First-principles data

hydroxylated (-111) surface of monoclinic HfO2 with 2.3 terminal and 2.3 bridging OH groups per nm², C atom (in C2H6Al; bonded to 3 H and Al) of the adsorbed product of the step O-H* + AlMe3 → O-AlMe2* + CH4, coverage 0.76 per nm² by PBEsol ΔSCF on r²SCAN+rVV10 geometries (remark: its lab check passed, but had no case like this; the product may have lower forms) -> C 1s BE (vs. E_vac of the adsorbate-free surface, one-point calibration to experiment) 288.44 eV
amorphous phase of In-Ga-Zn-O with 1:3:6 cation stoichiometry, O atom (bonded to 1 In, 1 Ga and 1 Zn; 3.24 Å from the defect) at interstitial H (charge -1; as a hydroxyl; nearest metals Zn at 2.6 Å, Zn at 2.7 Å, Zn at 2.9 Å, Ga at 3.0 Å and In at 3.2 Å) by LAK on r²SCAN geometries (remark: such values missed their lab check; a learned potential made the glass; it may ionize in a larger cell; metals trap two of the electrons, and in HSE06 such forms are almost never as stable as charge +1) -> ¹⁷O quadrupolar coupling constant C_Q 4.65 MHz
α-cristobalite SiO2(101) with 4.9 Q³ silanols/nm², O atom (in C10H28GeO2SbSi2; bonded to C and Ge; accepting an H bond from O; one of 2 alike) of the adsorbed product of the step O-Ge(OEt)3* + Sb(SiMe3)3 → O-Ge(OEt)2(Sb(SiMe3)2)* + SiMe3(OEt) (earlier: Ge(OEt)4 binds at O-H and loses OEt as EtOH), coverage 0.61 per nm² by PBEsol ΔSCF on r²SCAN+rVV10 geometries (remark: not checked against measurements; the product may have lower forms; less sure, as electrons probably drifted into a level that the hole pulls down) -> core-level O 1s binding-energy shift (relative to O bonded to C and Ge in gaseous Ge(OEt)4) 0.12 eV
bare (0001)-oriented slab of hexagonal La2O3, F atom (in C4F3; bonded to C; F-C 1.36 Å; one of 2 alike) of reacted hexafluorobutadiene (split into 3 × F (on La) and C4F3 (on La and O)), coverage 0.83 per nm² by r²SCAN ΔSCF on r²SCAN+rVV10 geometries (remark: its lab check passed, but had no case like this; other products may be lower; a little less sure, as it converged slowly) -> F 1s BE (vs. E_vac of the adsorbate-free surface, one-point calibration to experiment) 691.43 eV